Calculated properties

compound	space group	case	method	remark	result
NiAs-type TiSe	P63/mmc	(10-11) surface, ending in half a plane of Ti over Se	r2SCAN meta-GGA	-	mean in-plane tensile surface stress 0.6 N/m
Cs3(B12H12)Br	R-3m	(10-11) surface, ending in half a plane of Cs2Br over H, from the bulk band edges	HSE06 hybrid DFT	-	electron affinity (EA) 0.26 eV
GaN0.979Sb0.021	P63mc	random alloy	r2SCAN meta-GGA	-	average gallium–nitrogen nearest-neighbour (NN) separation 1.96 Å; average gallium–antimony nearest-neighbour (NN) separation 2.38 Å
(10-10)-oriented KAuF6 surface	R-3m	top layer F, then 2 F and KAu, from the bulk band edges	r2SCAN meta-GGA	-	E_vac − E_VBM 9.59 eV
W2C	P-31m	C–W exchange defect, charge: 0	r2SCAN meta-GGA	ends as another defect, in which an exchanged atom lies far from the site that it was given	E_f (close antisite pair) 9.17 eV
HoAl3(BO3)4	R32	(01-12) surface, ending in O over HoBO (out of HoAlB2O2) and O, from the bulk band edges	r2SCAN meta-GGA	4f levels left out	E_vac − E_VBM 7.58 eV
trigonal Se	-	substitutional arsenic	HSE06 hybrid DFT	-	acceptor level (0/-1) above Ev 0.75 eV; acceptor level (0/-1) below Ec 0.82 eV
Ir4Si5	P21/m	(110) surface, ending in Si over Si and 3 Si	r2SCAN meta-GGA	-	E_vac − EF 4.80 eV